Calculated properties

r²SCAN gives half-Heusler ZrPdPb a volume per atom of 22 Å3/atom. r2SCAN+rVV10 predicts that rhombohedral Pb3Bi2Te2Se4 (R-3m, no. 166) has a volume per atom of 31 Å3/atom. r2SCAN+rVV10 predicts that Ba3YSe4 (Cmmm) has a volume per atom of 32 Å3/atom. r2SCAN+U gives triclinic Cu7V6O19 (P-1, no. 2) a volume per atom of 11 Å3/atom.